tellurium-doped GaAs (F-43m) with a dopant concentration of 6.9×10²⁰ atoms/cm³ (3.12% of the arsenic replaced), periodic array of neutral dopants, at the undoped r2SCAN lattice / DFT-r2SCAN (remark: not checked against measurements; rough, as the carriers share unlike valleys) / theoretical bandgap variation arising from impurity-induced lattice strain alone: -0.115 eV
Ge-doped Si (Fd-3m, 9.2×10²⁰ cm⁻³, 1.85 at.% substitutional Ge), periodic array of neutral dopants, at the undoped r2SCAN lattice / DFT-r2SCAN (remark: not checked against measurements) / theoretical bandgap variation arising from impurity-induced lattice strain alone: 0.004 eV